First-principles data

With HSE06, we obtain for an N atom (bonded to 1 H at 1.02 Å and 2 Si at 1.69 to 1.72 Å; 2.8 Å from the defect's centre; 2.8 Å into the amorphous Si3N4 from the interface at the Ga face (0001) of GaN) at an N dangling bond (backed by two Si and one Ga) (charge -1; 1.1 Å into the amorphous Si3N4 from the interface at the Ga face (0001) of GaN) in a stack of Si3N4 on the polar faces of GaN (remark: one small model of the interface) an intrinsic-atomic-orbital (IAO) charge of N (ground state) of -1.00 e.
Calculations on an N atom (bonded to 3 Si at 1.76 to 1.86 Å; 5.2 Å from the defect's centre; 0.1 Å into the amorphous Si3N4 from the interface) at interstitial H (charge +1; 0.4 Å into the Si from the interface) in a stack of Si3N4 on (001)-oriented Si with HSE06 (remark: one small model of the interface) yield an intrinsic-atomic-orbital (IAO) charge of N (ground state) of -1.05 e.
With HSE06, we obtain for an added N atom (bonded to 1 Ga at 1.87 Å, 2 Zn at 1.97 to 2.04 Å and 1 Hf at 2.08 Å; 0.9 Å into the amorphous InGaZn4O7 from the interface) at an O vacancy with added N (charge -1; 0.9 Å into the amorphous InGaZn4O7 from the interface) in a stack of a-HfO2 on a-InGaZn4O7 (remark: one small model of the interface) an intrinsic-atomic-orbital (IAO) charge of N (ground state) of -1.27 e.